r2SCAN-D4//ωB97X-D3(BJ) run on gas-phase dissociative electron attachment e⁻ + TiF4(SMe2) → TiF4⁻ + Me2S (remark: not checked against measurements) finished: thermochemical reaction threshold ΔE(0 K) = -0.57 eV
PBE0-D3(BJ)//ωB97X-D3(BJ) run on dissociative electron attachment to gas-phase Hf(CF3)Cl3 yielding Cl⁻ and Hf(CF3)Cl2 (remark: not checked against measurements) finished: thermochemical reaction threshold ΔE(0 K) = 1.84 eV
PBE0-D3(BJ)//ωB97X-D3(BJ) run on the gas-phase dissociative ionization e⁻ + GeCl2(py) → GeCl(py) + Cl⁺ + 2 e⁻, py: pyridine (remark: not checked against measurements) finished: thermochemical reaction threshold ΔE(0 K) = 16.92 eV
B2GP-PLYP-D3(BJ)//ωB97X-D3(BJ) run on gas-phase EI fragmentation pathway B(O)H + e⁻ → BH + O⁺ + 2e⁻ (remark: not checked against measurements) finished: thermochemical reaction threshold ΔE(0 K) = 23.28 eV
PBE0-D3(BJ)//ωB97X-D3(BJ) run on the gas-phase dissociative ionization e⁻ + GeCl2(OMe) → GeCl2⁺ + OCH3 + 2 e⁻ (remark: not checked against measurements) finished: thermochemical reaction threshold ΔE(0 K) = 11.64 eV
CCSD(T)//ωB97X-D3(BJ) run on dissociative electron capture by SiF3(O2CH) in the gas phase giving SiF3 + O2CH⁻ (remark: not checked against measurements) finished: thermochemical reaction threshold ΔE(0 K) = 2.02 eV
CCSD(T)//ωB97X-D3(BJ) run on the gas-phase ion-pair formation e⁻ + Ru(C2H4)(CO)2 → Ru(C2H4)(CO)⁻ + CO⁺ + e⁻ (remark: not checked against measurements) finished: thermochemical reaction threshold ΔE(0 K) = 14.62 eV
ωB97M-V//ωB97X-D3(BJ) run on gas-phase dissociative ionization e⁻ + Ir(Me-amd)(cod) → Ir(cod) + Me-amd⁺ (rearranged) + 2 e⁻, Me-amd: N,N'-dimethylacetamidinato, cod: 1,5-cyclooctadiene (remark: not checked against measurements) finished: thermochemical reaction threshold ΔE(0 K) = 13.01 eV
r2SCAN-D4//ωB97X-D3(BJ) run on gas-phase ion-pair formation e⁻ + Co(MeCp)H → CoH⁺ + MeCp⁻ + e⁻ (remark: not checked against measurements) finished: thermochemical reaction threshold ΔE(0 K) = 9.87 eV
r2SCAN-D4//ωB97X-D3(BJ) run on the gas-phase ion-pair formation e⁻ + SnCl(OH) → SnCl⁺ + OH⁻ + e⁻ (remark: not checked against measurements) finished: thermochemical reaction threshold ΔE(0 K) = 9.58 eV
ωB97M-V//ωB97X-D3(BJ) run on electron-attachment-induced fragmentation of vapor-phase ScCl2I into ScCl2⁻ and neutral I (remark: not checked against measurements) finished: thermochemical reaction threshold ΔE(0 K) = 1.94 eV
PBE0-D3(BJ)//ωB97X-D3(BJ) run on dissociative electron capture by SnCl3(NC4H8) in the gas phase giving SnCl3 + NC4H8⁻, ligand: pyrrolidino (remark: not checked against measurements) finished: thermochemical reaction threshold ΔE(0 K) = 1.89 eV